Relaxed structures from a DFT study of a neutral Te atom on As's site in clean GaAs(001)-c(4×4)β

They can include metastable forms and reference structures, such as a clean host or a free molecule. Learned potentials proposed many of the starting structures, and made any amorphous part.

A slab (As61Ga48H12Te), relaxed in r2SCAN+rVV10 with the first 28 atoms held:
122
Lattice="11.2954 0 0 0 11.2954 0 0 0 32.5" pbc="T T F"
H 3.413 0.589 6
H 9.061 0.589 6
H 5.058 2.235 6
H 10.706 2.235 6
H 0.589 3.413 6
H 6.237 3.413 6
H 3.413 6.237 6
H 9.061 6.237 6
H 5.058 7.882 6
H 10.706 7.882 6
H 0.589 9.061 6
H 6.237 9.061 6
As 4.236 1.412 6.994
As 9.883 1.412 6.994
As 1.412 4.236 6.994
As 7.06 4.236 6.994
As 4.236 7.06 6.994
As 9.883 7.06 6.994
As 1.412 9.883 6.994
As 7.06 9.883 6.994
Ga 0 0 8.406
Ga 5.648 0 8.406
Ga 2.824 2.824 8.406
Ga 8.472 2.824 8.406
Ga 0 5.648 8.406
Ga 5.648 5.648 8.406
Ga 2.824 8.472 8.406
Ga 8.472 8.472 8.406
As 1.423 1.373 9.815
As 7.071 1.373 9.819
As 4.197 4.246 9.822
As 9.845 4.246 9.814
As 1.422 7.021 9.819
As 7.07 7.021 9.814
As 4.196 9.895 9.814
As 9.845 9.894 9.821
Ga 5.611 2.784 11.203
Ga 11.258 2.786 11.193
Ga 5.609 8.434 11.191
Ga 11.258 8.433 11.203
Ga 2.748 5.574 11.269
Ga 8.397 5.572 11.257
Ga 2.749 11.221 11.259
Ga 8.397 11.221 11.269
As 4.188 1.361 12.621
As 9.843 1.371 12.62
As 4.193 7.022 12.619
As 9.834 7.009 12.619
As 1.339 4.166 12.665
As 7 4.171 12.663
As 1.35 9.821 12.665
As 6.987 9.812 12.662
Ga 5.591 5.608 14.045
Ga 8.419 8.403 14.049
Ga 2.775 2.758 14.051
Ga 8.437 2.769 14.057
Ga 11.223 5.595 14.057
Ga 2.786 8.42 14.057
Ga 5.579 11.24 14.057
Ga 11.239 11.256 14.053
As 7.012 1.351 15.444
As 4.183 4.189 15.442
As 1.358 7.005 15.444
As 9.823 9.83 15.443
As 1.364 1.357 15.478
As 9.827 4.185 15.496
As 7.007 7 15.476
As 4.179 9.833 15.496
Ga 5.599 2.771 16.838
Ga 2.765 5.593 16.847
Ga 11.241 8.421 16.846
Ga 11.255 2.769 16.905
Ga 8.402 5.593 16.911
Ga 5.599 8.407 16.902
Ga 2.764 11.249 16.913
Ga 8.415 11.235 16.855
As 9.823 1.326 18.28
As 4.2 1.401 18.284
As 1.398 4.197 18.292
As 6.979 4.151 18.297
As 4.154 6.982 18.29
As 9.844 7.025 18.284
As 1.324 9.82 18.287
As 7.023 9.841 18.292
Ga 8.416 2.739 19.686
Ga 2.81 2.807 19.738
Ga 5.518 5.52 19.704
Ga 11.264 5.606 19.679
Ga 2.742 8.413 19.686
Ga 8.46 8.457 19.707
Ga 11.227 11.229 19.729
Ga 5.604 11.267 19.679
As 9.908 4.11 21.029
As 6.983 6.981 20.976
As 4.109 9.909 21.03
As 1.374 1.373 21.052
As 7.02 1.339 21.152
As 1.34 7.019 21.152
As 9.836 9.837 21.229
As 4.176 4.176 21.297
Ga 8.434 5.546 22.267
Ga 5.548 8.436 22.265
Ga 2.733 0.003 22.538
Ga 0.005 2.734 22.536
Ga 8.539 0.107 22.645
Ga 0.109 8.54 22.644
Ga 5.525 2.561 22.656
Ga 2.561 5.524 22.657
As 7.287 4.065 23.821
As 9.739 6.892 23.803
As 4.066 7.287 23.818
As 6.893 9.738 23.803
As 4.03 1.33 24.146
As 10.12 1.276 24.116
As 1.33 4.029 24.147
As 1.276 10.119 24.118
Te 6.054 6.055 25.195
As 7.973 7.973 25.236
As 9.015 3.183 25.289
As 10.727 5.124 25.284
As 3.184 9.013 25.289
As 5.124 10.726 25.284

A slab (As61Ga48H12Te), relaxed in r2SCAN+rVV10 with the first 28 atoms held:
122
Lattice="11.2954 0 0 0 11.2954 0 0 0 32.5" pbc="T T F"
H 3.413 0.589 6
H 9.061 0.589 6
H 5.058 2.235 6
H 10.706 2.235 6
H 0.589 3.413 6
H 6.237 3.413 6
H 3.413 6.237 6
H 9.061 6.237 6
H 5.058 7.882 6
H 10.706 7.882 6
H 0.589 9.061 6
H 6.237 9.061 6
As 4.236 1.412 6.994
As 9.883 1.412 6.994
As 1.412 4.236 6.994
As 7.06 4.236 6.994
As 4.236 7.06 6.994
As 9.883 7.06 6.994
As 1.412 9.883 6.994
As 7.06 9.883 6.994
Ga 0 0 8.406
Ga 5.648 0 8.406
Ga 2.824 2.824 8.406
Ga 8.472 2.824 8.406
Ga 0 5.648 8.406
Ga 5.648 5.648 8.406
Ga 2.824 8.472 8.406
Ga 8.472 8.472 8.406
As 1.423 1.373 9.814
As 7.071 1.373 9.819
As 4.197 4.246 9.821
As 9.845 4.247 9.815
As 1.423 7.021 9.82
As 7.071 7.02 9.814
As 4.196 9.895 9.814
As 9.845 9.894 9.821
Ga 5.61 2.784 11.202
Ga 11.258 2.786 11.192
Ga 5.61 8.434 11.189
Ga 11.258 8.433 11.203
Ga 2.749 5.574 11.268
Ga 8.396 5.573 11.259
Ga 2.749 11.221 11.26
Ga 8.397 11.222 11.268
As 4.187 1.362 12.622
As 9.844 1.371 12.619
As 4.195 7.021 12.618
As 9.834 7.01 12.62
As 1.34 4.166 12.663
As 6.997 4.172 12.664
As 1.35 9.82 12.666
As 6.988 9.812 12.661
Ga 5.59 5.609 14.05
Ga 2.773 2.758 14.053
Ga 8.437 2.77 14.054
Ga 11.225 5.595 14.055
Ga 2.789 8.418 14.055
Ga 8.42 8.406 14.051
Ga 5.579 11.239 14.055
Ga 11.239 11.256 14.055
As 7.015 1.35 15.44
As 4.176 4.192 15.446
As 1.362 7.003 15.442
As 9.823 9.832 15.448
As 1.363 1.357 15.48
As 9.827 4.186 15.491
As 7.01 7.001 15.478
As 4.181 9.831 15.493
Ga 5.603 2.773 16.828
Ga 11.247 8.42 16.842
Ga 11.247 2.768 16.903
Ga 2.756 5.591 16.859
Ga 8.414 5.6 16.91
Ga 5.599 8.406 16.902
Ga 2.765 11.244 16.91
Ga 8.414 11.24 16.861
As 9.819 1.333 18.291
As 4.206 1.398 18.27
As 1.372 4.198 18.3
As 6.986 4.156 18.283
As 4.154 6.983 18.293
As 9.862 7.023 18.29
As 1.323 9.819 18.284
As 7.027 9.836 18.293
Ga 2.798 2.794 19.709
Ga 8.414 2.761 19.691
Ga 5.535 5.524 19.692
Ga 11.255 5.605 19.722
Ga 2.733 8.408 19.689
Ga 8.483 8.462 19.705
Ga 11.223 11.222 19.729
Ga 5.605 11.265 19.671
As 1.379 1.36 21.041
As 7.008 6.98 20.964
As 4.098 9.917 21.015
As 7.031 1.341 21.14
As 9.866 4.13 21.084
As 4.165 4.168 21.245
As 1.355 7.015 21.181
As 9.853 9.831 21.244
Ga 5.583 8.468 22.21
Ga 8.443 5.614 22.349
Ga 0.037 2.755 22.512
Ga 2.706 11.267 22.548
Ga 8.546 0.114 22.643
Ga 5.434 2.497 22.569
Ga 2.617 5.521 22.66
Ga 0.089 8.497 22.69
As 6.893 9.799 23.75
As 4.241 7.219 23.778
As 9.718 6.934 23.911
As 3.991 1.326 24.135
As 10.174 1.275 24.074
As 1.375 4.02 24.13
Te 7.049 4.212 24.125
As 1.325 10.04 24.15
As 5.136 10.727 25.247
As 10.796 5.099 25.301
As 7.83 8.106 25.281
As 3.274 8.931 25.253
As 9.18 3.092 25.362
As 5.895 6.562 25.432

A slab (As61Ga48H12Te, net moment 1 μB), relaxed in r2SCAN+rVV10 with the first 28 atoms held:
122
Lattice="11.2954 0 0 0 11.2954 0 0 0 32.5" pbc="T T F"
H 3.413 0.589 6
H 9.061 0.589 6
H 5.058 2.235 6
H 10.706 2.235 6
H 0.589 3.413 6
H 6.237 3.413 6
H 3.413 6.237 6
H 9.061 6.237 6
H 5.058 7.882 6
H 10.706 7.882 6
H 0.589 9.061 6
H 6.237 9.061 6
As 4.236 1.412 6.994
As 9.883 1.412 6.994
As 1.412 4.236 6.994
As 7.06 4.236 6.994
As 4.236 7.06 6.994
As 9.883 7.06 6.994
As 1.412 9.883 6.994
As 7.06 9.883 6.994
Ga 0 0 8.406
Ga 5.648 0 8.406
Ga 2.824 2.824 8.406
Ga 8.472 2.824 8.406
Ga 0 5.648 8.406
Ga 5.648 5.648 8.406
Ga 2.824 8.472 8.406
Ga 8.472 8.472 8.406
As 1.423 1.373 9.815
As 7.071 1.373 9.819
As 4.197 4.246 9.821
As 9.845 4.247 9.815
As 1.423 7.021 9.819
As 7.07 7.021 9.814
As 4.197 9.895 9.814
As 9.845 9.894 9.821
Ga 5.61 2.783 11.201
Ga 11.258 2.787 11.193
Ga 5.609 8.434 11.191
Ga 11.259 8.433 11.202
Ga 2.749 5.574 11.269
Ga 8.396 5.573 11.258
Ga 2.749 11.221 11.26
Ga 8.397 11.223 11.269
As 4.188 1.361 12.621
As 9.842 1.372 12.622
As 4.195 7.02 12.62
As 9.834 7.01 12.618
As 1.339 4.167 12.665
As 6.997 4.17 12.662
As 1.351 9.819 12.665
As 6.988 9.813 12.662
Ga 2.774 2.757 14.05
Ga 5.59 5.605 14.049
Ga 8.422 8.407 14.049
Ga 8.435 2.772 14.057
Ga 11.224 5.598 14.056
Ga 2.788 8.417 14.057
Ga 5.579 11.239 14.057
Ga 11.24 11.255 14.053
As 7.011 1.353 15.444
As 4.175 4.189 15.446
As 1.359 7.006 15.446
As 9.825 9.833 15.447
As 1.364 1.356 15.476
As 9.826 4.188 15.494
As 7.013 6.998 15.472
As 4.181 9.831 15.495
Ga 5.595 2.77 16.838
Ga 11.248 8.427 16.85
Ga 11.25 2.767 16.898
Ga 2.753 5.587 16.856
Ga 8.413 5.605 16.914
Ga 5.602 8.398 16.895
Ga 2.764 11.246 16.911
Ga 8.417 11.242 16.856
As 9.826 1.335 18.285
As 4.195 1.394 18.284
As 1.374 4.191 18.301
As 6.979 4.163 18.283
As 4.151 6.98 18.285
As 9.865 7.029 18.297
As 1.325 9.827 18.295
As 7.031 9.83 18.279
Ga 2.783 2.789 19.732
Ga 8.416 2.765 19.674
Ga 5.518 5.521 19.694
Ga 11.263 5.604 19.718
Ga 2.74 8.406 19.686
Ga 8.488 8.477 19.707
Ga 5.6 11.24 19.659
Ga 11.227 11.238 19.741
As 6.991 6.999 20.943
As 4.107 9.898 21.026
As 7.037 1.321 21.094
As 1.361 1.373 21.089
As 9.865 4.134 21.073
As 1.374 7.006 21.178
As 4.161 4.158 21.262
As 9.86 9.847 21.254
Ga 5.582 8.452 22.246
Ga 8.411 5.612 22.303
Ga 5.462 2.463 22.536
Ga 8.544 0.15 22.634
Ga 0.002 2.781 22.556
Ga 2.717 11.252 22.553
Ga 2.626 5.525 22.69
Ga 0.12 8.505 22.669
As 6.916 9.821 23.737
As 9.69 6.97 23.841
As 4.291 7.195 23.856
Te 6.976 4.219 24.028
As 4.025 1.308 24.118
As 10.083 1.351 24.127
As 1.309 4.089 24.176
As 1.356 10.007 24.156
As 5.161 10.73 25.248
As 10.704 5.194 25.292
As 7.908 8.171 25.285
As 3.291 8.934 25.271
As 9.045 3.199 25.353
As 5.959 6.718 25.604

A slab (As61Ga48H12Te), relaxed in r2SCAN+rVV10 with the first 28 atoms held:
122
Lattice="11.2954 0 0 0 11.2954 0 0 0 32.5" pbc="T T F"
H 3.413 0.589 6
H 9.061 0.589 6
H 5.058 2.235 6
H 10.706 2.235 6
H 0.589 3.413 6
H 6.237 3.413 6
H 3.413 6.237 6
H 9.061 6.237 6
H 5.058 7.882 6
H 10.706 7.882 6
H 0.589 9.061 6
H 6.237 9.061 6
As 4.236 1.412 6.994
As 9.883 1.412 6.994
As 1.412 4.236 6.994
As 7.06 4.236 6.994
As 4.236 7.06 6.994
As 9.883 7.06 6.994
As 1.412 9.883 6.994
As 7.06 9.883 6.994
Ga 0 0 8.406
Ga 5.648 0 8.406
Ga 2.824 2.824 8.406
Ga 8.472 2.824 8.406
Ga 0 5.648 8.406
Ga 5.648 5.648 8.406
Ga 2.824 8.472 8.406
Ga 8.472 8.472 8.406
As 1.423 1.373 9.814
As 7.07 1.373 9.821
As 4.197 4.246 9.822
As 9.846 4.246 9.814
As 1.423 7.021 9.82
As 7.071 7.021 9.812
As 4.196 9.895 9.814
As 9.845 9.895 9.822
Ga 5.609 2.784 11.204
Ga 11.258 2.785 11.193
Ga 5.611 8.433 11.188
Ga 11.259 8.434 11.204
Ga 2.747 5.573 11.27
Ga 8.396 5.574 11.255
Ga 2.748 11.222 11.259
Ga 8.397 11.223 11.271
As 4.185 1.361 12.623
As 9.844 1.372 12.622
As 4.197 7.02 12.617
As 9.832 7.009 12.617
As 1.339 4.163 12.666
As 6.998 4.175 12.661
As 1.351 9.822 12.667
As 6.987 9.81 12.661
Ga 5.59 5.607 14.05
Ga 8.423 8.406 14.05
Ga 2.772 2.755 14.058
Ga 8.437 2.777 14.053
Ga 11.219 5.593 14.053
Ga 2.794 8.42 14.053
Ga 5.576 11.236 14.053
Ga 11.241 11.258 14.058
As 7.009 1.355 15.428
As 4.181 4.187 15.447
As 1.362 7.003 15.428
As 9.825 9.831 15.447
As 1.362 1.355 15.49
As 9.826 4.187 15.5
As 7.009 7.003 15.479
As 4.18 9.832 15.5
Ga 5.595 2.756 16.835
Ga 2.75 5.589 16.843
Ga 11.261 8.422 16.835
Ga 8.415 11.254 16.843
Ga 11.247 2.769 16.916
Ga 8.403 5.601 16.915
Ga 5.607 8.409 16.906
Ga 2.763 11.242 16.925
As 9.815 1.325 18.291
As 4.198 1.391 18.293
As 6.992 4.131 18.288
As 1.39 4.196 18.298
As 4.134 6.995 18.281
As 9.88 7.018 18.281
As 1.324 9.812 18.299
As 7.016 9.877 18.289
Ga 5.405 5.408 19.624
Ga 8.605 8.602 19.624
Ga 8.405 2.721 19.72
Ga 2.785 2.782 19.742
Ga 11.287 5.608 19.719
Ga 2.727 8.402 19.722
Ga 11.225 11.228 19.742
Ga 5.605 11.287 19.722
As 9.938 4.072 21.034
Te 7.002 7.009 21.003
As 4.074 9.936 21.041
As 1.356 1.358 21.064
As 7.006 1.356 21.203
As 1.359 7.004 21.203
As 4.142 4.145 21.291
As 9.866 9.868 21.291
Ga 8.578 5.431 22.428
Ga 5.43 8.582 22.449
Ga 2.702 0.011 22.575
Ga 0.011 2.705 22.577
Ga 8.496 0.11 22.712
Ga 5.509 2.601 22.706
Ga 2.604 5.513 22.712
Ga 0.115 8.502 22.706
As 7.12 4.234 23.909
As 9.776 6.89 23.908
As 4.236 7.115 23.927
As 6.896 9.774 23.929
As 10.049 1.33 24.163
As 3.955 1.389 24.161
As 1.385 3.961 24.164
As 1.326 10.054 24.163
As 8.942 3.243 25.311
As 10.767 5.069 25.311
As 6.125 6.1 25.271
As 7.913 7.886 25.273
As 3.236 8.95 25.315
As 5.059 10.775 25.314

A slab (As61Ga48H12Te), relaxed in r2SCAN+rVV10 with the first 28 atoms held:
122
Lattice="11.2954 0 0 0 11.2954 0 0 0 32.5" pbc="T T F"
H 3.413 0.589 6
H 9.061 0.589 6
H 5.058 2.235 6
H 10.706 2.235 6
H 0.589 3.413 6
H 6.237 3.413 6
H 3.413 6.237 6
H 9.061 6.237 6
H 5.058 7.882 6
H 10.706 7.882 6
H 0.589 9.061 6
H 6.237 9.061 6
As 4.236 1.412 6.994
As 9.883 1.412 6.994
As 1.412 4.236 6.994
As 7.06 4.236 6.994
As 4.236 7.06 6.994
As 9.883 7.06 6.994
As 1.412 9.883 6.994
As 7.06 9.883 6.994
Ga 0 0 8.406
Ga 5.648 0 8.406
Ga 2.824 2.824 8.406
Ga 8.472 2.824 8.406
Ga 0 5.648 8.406
Ga 5.648 5.648 8.406
Ga 2.824 8.472 8.406
Ga 8.472 8.472 8.406
As 1.423 1.373 9.815
As 7.07 1.373 9.821
As 4.197 4.247 9.819
As 9.845 4.246 9.815
As 1.423 7.021 9.821
As 7.071 7.021 9.814
As 4.196 9.895 9.815
As 9.845 9.894 9.82
Ga 5.609 2.787 11.201
Ga 11.257 2.784 11.194
Ga 5.611 8.434 11.191
Ga 11.257 8.434 11.203
Ga 2.75 5.572 11.268
Ga 8.397 5.574 11.258
Ga 2.748 11.221 11.26
Ga 8.397 11.221 11.269
As 4.186 1.364 12.62
As 9.843 1.369 12.622
As 4.196 7.018 12.618
As 9.833 7.011 12.62
As 1.342 4.164 12.663
As 6.996 4.174 12.662
As 1.347 9.821 12.666
As 6.989 9.811 12.664
Ga 2.77 2.753 14.056
Ga 8.432 2.77 14.051
Ga 5.596 5.613 14.052
Ga 11.228 5.596 14.05
Ga 2.787 8.415 14.051
Ga 8.422 8.405 14.057
Ga 5.58 11.245 14.05
Ga 11.237 11.254 14.061
As 7.013 1.351 15.443
As 4.182 4.189 15.443
As 1.359 7.006 15.443
As 1.36 1.353 15.488
As 9.828 4.185 15.479
As 7.011 7.004 15.489
As 4.178 9.835 15.479
As 9.823 9.83 15.457
Ga 5.597 2.769 16.834
Ga 2.763 5.59 16.844
Ga 11.231 2.765 16.901
Ga 8.429 5.598 16.907
Ga 5.604 8.435 16.898
Ga 11.247 8.418 16.857
Ga 2.759 11.225 16.91
Ga 8.413 11.242 16.866
As 9.817 1.325 18.301
As 4.214 1.364 18.271
As 7.017 4.13 18.278
As 1.361 4.211 18.28
As 4.133 7.02 18.271
As 9.861 7.024 18.302
As 1.322 9.814 18.307
As 7.021 9.858 18.309
Ga 2.684 2.68 19.627
Ga 5.645 5.648 19.575
Ga 8.423 2.734 19.734
Ga 11.258 5.604 19.733
Ga 2.736 8.421 19.733
Ga 8.486 8.483 19.712
Ga 5.602 11.263 19.732
Ga 11.21 11.213 19.757
As 7.023 7.021 20.984
As 1.344 1.342 21.102
As 9.898 4.112 21.074
As 4.11 9.901 21.072
As 7.03 1.331 21.202
As 1.33 7.03 21.201
Te 4.174 4.174 21.298
As 9.836 9.836 21.265
Ga 8.433 5.563 22.305
Ga 5.565 8.436 22.297
Ga 11.28 2.736 22.588
Ga 2.735 11.278 22.59
Ga 8.526 0.076 22.709
Ga 0.075 8.525 22.711
Ga 5.662 2.481 22.875
Ga 2.479 5.659 22.872
As 7.155 4.263 23.9
As 9.72 6.887 23.864
As 4.261 7.159 23.891
As 6.886 9.722 23.861
As 3.98 1.34 24.215
As 10.064 1.317 24.167
As 1.341 3.979 24.215
As 1.319 10.061 24.169
As 8.935 3.241 25.303
As 10.7 5.098 25.317
As 6.08 6.096 25.272
As 7.876 7.886 25.267
As 3.244 8.93 25.303
As 5.099 10.697 25.316

A slab (As61Ga48H12Te), relaxed in r2SCAN+rVV10 with the first 28 atoms held:
122
Lattice="11.2954 0 0 0 11.2954 0 0 0 32.5" pbc="T T F"
H 3.413 0.589 6
H 9.061 0.589 6
H 5.058 2.235 6
H 10.706 2.235 6
H 0.589 3.413 6
H 6.237 3.413 6
H 3.413 6.237 6
H 9.061 6.237 6
H 5.058 7.882 6
H 10.706 7.882 6
H 0.589 9.061 6
H 6.237 9.061 6
As 4.236 1.412 6.994
As 9.883 1.412 6.994
As 1.412 4.236 6.994
As 7.06 4.236 6.994
As 4.236 7.06 6.994
As 9.883 7.06 6.994
As 1.412 9.883 6.994
As 7.06 9.883 6.994
Ga 0 0 8.406
Ga 5.648 0 8.406
Ga 2.824 2.824 8.406
Ga 8.472 2.824 8.406
Ga 0 5.648 8.406
Ga 5.648 5.648 8.406
Ga 2.824 8.472 8.406
Ga 8.472 8.472 8.406
As 1.423 1.373 9.814
As 7.07 1.373 9.821
As 4.197 4.246 9.821
As 9.845 4.246 9.813
As 1.423 7.021 9.821
As 7.07 7.021 9.813
As 4.197 9.895 9.814
As 9.845 9.894 9.821
Ga 5.609 2.784 11.204
Ga 11.257 2.786 11.191
Ga 5.609 8.434 11.19
Ga 11.259 8.434 11.204
Ga 2.75 5.574 11.27
Ga 8.397 5.572 11.255
Ga 2.749 11.221 11.259
Ga 8.396 11.22 11.27
As 4.186 1.361 12.622
As 9.843 1.373 12.619
As 4.196 7.021 12.62
As 9.833 7.008 12.617
As 1.339 4.165 12.664
As 6.999 4.174 12.661
As 1.351 9.822 12.666
As 6.986 9.811 12.664
Ga 5.596 5.611 14.05
Ga 8.418 8.399 14.05
Ga 2.769 2.755 14.053
Ga 8.432 2.77 14.053
Ga 11.226 5.597 14.053
Ga 2.791 8.42 14.057
Ga 5.575 11.238 14.057
Ga 11.241 11.26 14.053
As 7.008 1.354 15.44
As 4.181 4.188 15.436
As 1.362 7.004 15.44
As 9.824 9.831 15.436
As 1.362 1.355 15.489
As 9.827 4.185 15.489
As 7.01 7.002 15.488
As 4.179 9.833 15.5
Ga 5.584 2.763 16.836
Ga 2.773 5.594 16.844
Ga 11.253 8.432 16.836
Ga 8.41 11.231 16.844
Ga 11.243 2.773 16.904
Ga 8.415 5.59 16.912
Ga 5.601 8.415 16.915
Ga 2.762 11.242 16.926
As 9.825 1.309 18.279
As 4.195 1.394 18.296
As 1.406 4.185 18.286
As 6.965 4.159 18.285
As 4.151 6.986 18.291
As 9.851 7.045 18.277
As 1.321 9.815 18.303
As 7.024 9.86 18.299
Ga 8.296 2.629 19.63
Ga 0.082 5.717 19.629
Ga 5.512 5.525 19.708
Ga 2.746 8.412 19.71
Ga 8.488 8.496 19.708
Ga 5.595 11.267 19.71
Ga 2.805 2.797 19.757
Ga 11.211 11.208 19.757
As 6.983 7.027 20.923
As 4.118 9.892 21.043
As 1.393 1.322 21.065
Te 9.918 4.093 21.13
As 6.985 1.332 21.219
As 1.382 7.025 21.219
As 4.173 4.169 21.272
As 9.842 9.837 21.272
Ga 5.571 8.44 22.271
Ga 8.297 5.712 22.421
Ga 2.755 11.253 22.567
Ga 8.515 0.085 22.705
Ga 5.499 2.623 22.71
Ga 2.628 5.494 22.705
Ga 0.093 8.512 22.71
Ga 0.189 2.527 22.789
As 4.269 7.133 23.833
As 6.877 9.742 23.834
As 7.08 4.277 23.918
As 9.733 6.929 23.917
As 3.973 1.364 24.157
As 1.351 10.037 24.158
As 10.01 1.274 24.253
As 1.441 4 24.255
As 8.92 3.282 25.291
As 10.729 5.091 25.292
As 6.052 6.16 25.282
As 7.851 7.958 25.282
As 3.281 8.907 25.273
As 5.102 10.729 25.273

A slab (As61Ga48H12Te), relaxed in r2SCAN+rVV10 with the first 28 atoms held:
122
Lattice="11.2954 0 0 0 11.2954 0 0 0 32.5" pbc="T T F"
H 3.413 0.589 6
H 9.061 0.589 6
H 5.058 2.235 6
H 10.706 2.235 6
H 0.589 3.413 6
H 6.237 3.413 6
H 3.413 6.237 6
H 9.061 6.237 6
H 5.058 7.882 6
H 10.706 7.882 6
H 0.589 9.061 6
H 6.237 9.061 6
As 4.236 1.412 6.994
As 9.883 1.412 6.994
As 1.412 4.236 6.994
As 7.06 4.236 6.994
As 4.236 7.06 6.994
As 9.883 7.06 6.994
As 1.412 9.883 6.994
As 7.06 9.883 6.994
Ga 0 0 8.406
Ga 5.648 0 8.406
Ga 2.824 2.824 8.406
Ga 8.472 2.824 8.406
Ga 0 5.648 8.406
Ga 5.648 5.648 8.406
Ga 2.824 8.472 8.406
Ga 8.472 8.472 8.406
As 1.423 1.373 9.815
As 7.071 1.373 9.818
As 4.197 4.246 9.821
As 9.845 4.246 9.815
As 1.423 7.021 9.819
As 7.071 7.021 9.814
As 4.196 9.895 9.815
As 9.845 9.894 9.822
Ga 5.611 2.784 11.201
Ga 11.259 2.786 11.193
Ga 5.609 8.433 11.191
Ga 11.258 8.432 11.203
Ga 2.748 5.574 11.269
Ga 8.398 5.574 11.258
Ga 2.748 11.22 11.26
Ga 8.395 11.223 11.268
As 4.188 1.361 12.619
As 9.841 1.372 12.619
As 4.194 7.02 12.62
As 9.835 7.009 12.62
As 1.341 4.166 12.666
As 6.999 4.172 12.662
As 1.349 9.819 12.666
As 6.987 9.813 12.662
Ga 5.591 5.606 14.049
Ga 8.422 8.407 14.049
Ga 2.779 2.759 14.051
Ga 8.439 2.776 14.055
Ga 11.226 5.596 14.059
Ga 2.787 8.416 14.059
Ga 5.574 11.237 14.055
Ga 11.234 11.253 14.051
As 7.01 1.355 15.434
As 1.362 7.002 15.448
As 1.362 1.355 15.468
As 4.18 4.191 15.451
As 9.829 4.187 15.498
As 7.01 7.003 15.472
As 4.177 9.831 15.498
As 9.826 9.828 15.451
Ga 5.602 2.766 16.835
Ga 8.408 11.244 16.845
Ga 11.267 2.771 16.899
Ga 2.761 5.592 16.864
Ga 8.415 5.613 16.91
Ga 5.596 8.397 16.901
Ga 11.249 8.418 16.855
Ga 2.744 11.238 16.908
As 9.845 1.308 18.27
As 4.168 1.409 18.269
As 1.389 4.194 18.307
As 6.974 4.174 18.282
As 4.151 6.986 18.302
As 9.862 7.027 18.301
As 1.324 9.813 18.306
As 7.035 9.833 18.282
Ga 8.53 2.85 19.597
Ga 5.481 11.161 19.597
Ga 5.53 5.542 19.72
Ga 11.278 5.611 19.722
Ga 2.732 8.399 19.723
Ga 8.483 8.469 19.721
Ga 2.785 2.793 19.761
Ga 11.225 11.215 19.761
As 7.007 7.005 20.961
As 1.358 1.356 21.078
As 9.917 4.132 21.089
As 4.092 9.879 21.088
Te 7.005 1.357 21.232
As 1.358 7.004 21.195
As 4.148 4.195 21.271
As 9.863 9.815 21.273
Ga 8.422 5.585 22.298
Ga 5.591 8.428 22.294
Ga 0.012 2.721 22.584
Ga 2.702 11.288 22.587
Ga 2.604 5.527 22.707
Ga 0.109 8.478 22.709
Ga 5.372 2.759 22.879
Ga 8.635 11.251 22.879
As 7.121 4.305 23.893
As 9.734 6.878 23.862
As 4.28 7.13 23.856
As 6.887 9.707 23.894
As 3.895 1.367 24.226
As 10.109 1.352 24.225
As 1.386 3.979 24.167
As 1.334 10.021 24.169
As 8.921 3.271 25.305
As 10.734 5.086 25.285
As 6.093 6.127 25.279
As 7.916 7.888 25.279
As 3.282 8.918 25.285
As 5.088 10.741 25.304
